Computed values

r2SCAN run on SrNi₂Sn in #51 finished: Ni 3d PDOS per atom integrated over occupied states = 8.9, EF-referenced center of mass of the occupied Ni 3d partial DOS = -1.64 eV, Sn 5s PDOS per atom integrated over occupied states = 1.7, EF-referenced center of mass of the occupied Sn 5s partial DOS = -7.53 eV, Sn 5p PDOS per atom integrated over occupied states = 3.4, EF-referenced center of mass of the occupied Sn 5p partial DOS = -2.54 eV
r2SCAN run on Lu(SeO₃)F in #14 finished: Lu 5d PDOS per atom integrated over occupied states = 1.1, mean energy of the filled lutetium 5d states measured from the valence band edge = -3.69 eV, Lu 4f PDOS per atom integrated over occupied states = 14, mean energy of the filled lutetium 4f states measured from the valence band edge = -2.06 eV, Se 4p PDOS per atom integrated over occupied states = 2.1, mean energy of the filled selenium 4p states measured from the valence band edge = -4.74 eV
r2SCAN run on Ti3In3Al2 in P-62m finished: Al 3p PDOS per atom integrated over occupied states = 2.3, EF-referenced center of mass of the occupied Al 3p partial DOS = -3.30 eV
r2SCAN run on ScZn₄Ga in #191 finished: Ga 4p PDOS per atom integrated over occupied states = 3.2, EF-referenced center of mass of the occupied Ga 4p partial DOS = -3.36 eV
r2SCAN run on TaVAl₂ in #123 finished: Ta 5d PDOS per atom integrated over occupied states = 4.3, EF-referenced center of mass of the occupied Ta 5d partial DOS = -2.40 eV, V 3d PDOS per atom integrated over occupied states = 3.9, EF-referenced center of mass of the occupied V 3d partial DOS = -1.68 eV, Al 3p PDOS per atom integrated over occupied states = 2.3, EF-referenced center of mass of the occupied Al 3p partial DOS = -3.70 eV
r2SCAN+U run on Cs₂RbUCl₆ in #59 finished: Cs 5p PDOS per atom integrated over occupied states = 6.0, mean energy of the filled cesium 5p states measured from the valence band edge = -9.50 eV, Rb 4p PDOS per atom integrated over occupied states = 6.0, mean energy of the filled rubidium 4p states measured from the valence band edge = -11.63 eV, U 6d PDOS per atom integrated over occupied states = 1.7, U 5f PDOS per atom integrated over occupied states = 3.2
r2SCAN run on Ba₂Mg₄SnGe₃ in #115 finished: Ba 5p PDOS per atom integrated over occupied states = 6.0, EF-referenced center of mass of the occupied Ba 5p partial DOS = -13.72 eV, Sn 5s PDOS per atom integrated over occupied states = 1.7, EF-referenced center of mass of the occupied Sn 5s partial DOS = -7.21 eV, Sn 5p PDOS per atom integrated over occupied states = 3.5, EF-referenced center of mass of the occupied Sn 5p partial DOS = -2.22 eV
r2SCAN run on Ba₂AuAl₆Si₄ in #166 finished: Si 3p PDOS per atom integrated over occupied states = 3.5, EF-referenced center of mass of the occupied Si 3p partial DOS = -2.51 eV
r2SCAN run on bismuth titanate niobate (Bi₃TiNbO₉) in #107 finished: Bi 6s PDOS per atom integrated over occupied states = 1.8, mean energy of the filled bismuth 6s states measured from the valence band edge = -8.90 eV, Bi 6p PDOS per atom integrated over occupied states = 1.3, mean energy of the filled bismuth 6p states measured from the valence band edge = -3.93 eV, Ti 3d PDOS per atom integrated over occupied states = 2.0, mean energy of the filled titanium 3d states measured from the valence band edge = -3.56 eV
r2SCAN run on Ca₂RhIrGe₄ in #38 finished: Ge 4p PDOS per atom integrated over occupied states = 3.0, EF-referenced center of mass of the occupied Ge 4p partial DOS = -3.31 eV
r2SCAN run on La₅RuGe₂ in #55 finished: La 5d PDOS per atom integrated over occupied states = 2.1, EF-referenced center of mass of the occupied La 5d partial DOS = -1.74 eV, La 4f PDOS per atom integrated over occupied states = 0.2, EF-referenced center of mass of the occupied La 4f partial DOS = -1.46 eV, Ru 4d PDOS per atom integrated over occupied states = 7.4, EF-referenced center of mass of the occupied Ru 4d partial DOS = -2.24 eV
r2SCAN+U run on Cs₂CrCl₅·4H₂O in #15 finished: Cs 5p PDOS per atom integrated over occupied states = 6.0, mean energy of the filled cesium 5p states measured from the valence band edge = -5.97 eV, Cr 3d PDOS per atom integrated over occupied states = 4.1, mean energy of the filled chromium 3d states measured from the valence band edge = -1.87 eV, O 2p PDOS per atom integrated over occupied states = 5.0, mean energy of the filled oxygen 2p states measured from the valence band edge = -4.81 eV
r2SCAN run on Ca4Mg3In2 in P-3m1 finished: In 5s PDOS per atom integrated over occupied states = 1.6, EF-referenced center of mass of the occupied In 5s partial DOS = -5.39 eV, In 5p PDOS per atom integrated over occupied states = 3.7, EF-referenced center of mass of the occupied In 5p partial DOS = -1.43 eV
r2SCAN+rVV10 run on NiVTe in P-3m1 finished: Ni 3d PDOS per atom integrated over occupied states = 8.9, EF-referenced center of mass of the occupied Ni 3d partial DOS = -2.43 eV, V 3d PDOS per atom integrated over occupied states = 4.0, EF-referenced center of mass of the occupied V 3d partial DOS = -2.22 eV, Te 5s PDOS per atom integrated over occupied states = 1.8, EF-referenced center of mass of the occupied Te 5s partial DOS = -12.42 eV
r2SCAN run on MnAl₂Se₂S₂ in #5 finished: Mn 3d PDOS per atom integrated over occupied states = 5.3, mean energy of the filled manganese 3d states measured from the valence band edge = -2.39 eV, Al 3p PDOS per atom integrated over occupied states = 1.6, Se 4p PDOS per atom integrated over occupied states = 4.7, mean energy of the filled selenium 4p states measured from the valence band edge = -2.12 eV, S 3p PDOS per atom integrated over occupied states = 4.8
r2SCAN run on Ba₂AgGe in #11 finished: Ba 5p PDOS per atom integrated over occupied states = 6.0, EF-referenced center of mass of the occupied Ba 5p partial DOS = -14.15 eV, Ag 4d PDOS per atom integrated over occupied states = 9.9, EF-referenced center of mass of the occupied Ag 4d partial DOS = -4.88 eV, Ge 4s PDOS per atom integrated over occupied states = 1.8, EF-referenced center of mass of the occupied Ge 4s partial DOS = -7.79 eV
r2SCAN run on Ta₅Al₄ in #193 finished: Ta 5d PDOS per atom integrated over occupied states = 4.1, EF-referenced center of mass of the occupied Ta 5d partial DOS = -2.21 eV, Al 3p PDOS per atom integrated over occupied states = 2.3, EF-referenced center of mass of the occupied Al 3p partial DOS = -3.18 eV
r2SCAN run on AgIn₄Sn in #70 finished: Sn 5s PDOS per atom integrated over occupied states = 1.6, EF-referenced center of mass of the occupied Sn 5s partial DOS = -6.58 eV, Sn 5p PDOS per atom integrated over occupied states = 2.4, EF-referenced center of mass of the occupied Sn 5p partial DOS = -2.97 eV
r2SCAN run on Ni9CuSn2 in P4/mmm finished: Sn 5p PDOS per atom integrated over occupied states = 3.0, EF-referenced center of mass of the occupied Sn 5p partial DOS = -4.57 eV
r2SCAN run on Ti6PtBi2 in P-62m finished: Bi 6p PDOS per atom integrated over occupied states = 3.8, EF-referenced center of mass of the occupied Bi 6p partial DOS = -3.81 eV
r2SCAN+rVV10 run on K₂CrNp₂S₆ in #12 finished: K 3p PDOS per atom integrated over occupied states = 6.0, mean energy of the filled potassium 3p states measured from the valence band edge = -14.36 eV, Cr 3d PDOS per atom integrated over occupied states = 4.6, mean energy of the filled chromium 3d states measured from the valence band edge = -2.81 eV, Np 6d PDOS per atom integrated over occupied states = 2.1, Np 5f PDOS per atom integrated over occupied states = 4.0
r2SCAN run on Sc₄RuGa in #123 finished: Ga 4p PDOS per atom integrated over occupied states = 2.5, EF-referenced center of mass of the occupied Ga 4p partial DOS = -2.26 eV
r2SCAN+rVV10 run on CdC10N2H8Br2 in Cmmm finished: N 2p PDOS per atom integrated over occupied states = 3.6, mean energy of the filled nitrogen 2p states measured from the valence band edge = -4.55 eV, H 1s PDOS per atom integrated over occupied states = 0.7, mean energy of the filled hydrogen 1s states measured from the valence band edge = -6.12 eV, Cd 4d PDOS per atom integrated over occupied states = 10, mean energy of the filled cadmium 4d states measured from the valence band edge = -6.82 eV
r2SCAN run on ScZr₂Pt₉ in #123 finished: Sc 3d PDOS per atom integrated over occupied states = 1.8, EF-referenced center of mass of the occupied Sc 3d partial DOS = -3.25 eV, Zr 4d PDOS per atom integrated over occupied states = 2.9, EF-referenced center of mass of the occupied Zr 4d partial DOS = -3.83 eV, Pt 5d PDOS per atom integrated over occupied states = 9.0, EF-referenced center of mass of the occupied Pt 5d partial DOS = -3.58 eV